Computed values

formula & space group & case & functional & remark & lowest optical phonon at the zone centre (negative if imaginary) [cm⁻¹] \\
\hline
Cd₃Zn₃SeTe₅ & P3m1, No. 156 & at 1 GPa & Stillinger-Weber (force field) & - & 27.42 \\
Ca₃GeO₅ & P4̄3m, No. 215 & - & SevenNet-l3i5 (machine-learned potential) & - & 125.6 \\
YNi₂Si₂ & I4/mmm, No. 139 & (110) in-plane biaxial strain of -1% & GGA-PBEsol & - & 130.4 \\
Sc₂AuAl & P4/mmm, No. 123 & - & r²SCAN & doubtful & 98.97 \\
FrCu₃S₂ & P3̄m1, No. 164 & - & BLYP+D4+SOC & - & 55.01 \\
InGaZnO4 & R3m & -4.5% uniaxial strain along [11-20], other dimensions held & GGA-PBEsol & - & 80.56 \\
Nb₂Pd & I4/mcm, No. 140 & (001) in-plane biaxial strain of -2.4% & optPBE-vdW & - & 82.82 \\
LaMn₂Si₂ & I4/mmm, No. 139 & - & PET-OMat-S (machine-learned potential) & - & 145.8 \\